First-principles data

compound & symmetry & case & functional & e²qQ/h of ²⁷Al [MHz] & net unpaired spin inside the atomic Voronoi polyhedron [electrons] \\
\hline
AlN & - & ($\mathrm{O_{N}}$ + $\mathrm{Mg_{Al}}$) complex, charge +1, spin 1/2, about Cs symmetry, nucleus: Al with 4 N at 1.87 to 1.91 Å, 1.91 Å from the atom with the most spin & r²SCAN on HSE06 geometries & 4.28 & -0.001 \\
α-Al$_2$O$_3$ & R-3c, #167 & $\mathrm{Re_{Al}}$ defect, charge +1, spin 3/2, about C3 symmetry, nucleus: Al with 6 O at 1.82 to 2.01 Å, 2.87 Å from the atom with the most spin, mean of 3 alike & DD-PBE0 on HSE06 geometries & -2.74 & 0.003 \\